r2SCAN meta-GGA gives AlCu$_{4}$ (space group P2$_{1}$3) (+2% biaxial (110) strain at constant perpendicular cell length) an energy relative to the unstrained cell of 8.768 meV/atom and a mean in-plane stress, positive in tension of 5.787 GPa. bond-order (force field) gives Cd4Te3Se (space group P-43m) (+1.6% biaxial strain in the (001) plane) an energy relative to the unstrained cell of 2.749 meV/atom and a mean in-plane stress, positive in tension of 0.848 GPa. r2SCAN meta-GGA predicts that CdMgSeTe (space group R3m) (+2% biaxial (10-10) strain at constant perpendicular cell length) has an energy relative to the unstrained cell of 6.853 meV/atom and a mean in-plane stress, positive in tension of 1.834 GPa. rMS-RPBEl predicts that CuAu-ordered InCuS$_{2}$ (space group P-4m2) (-0.5% [110] uniaxial strain) has an energy relative to the unstrained cell of 0.135 meV/atom and a uniaxial stress, positive in tension of -0.202 GPa.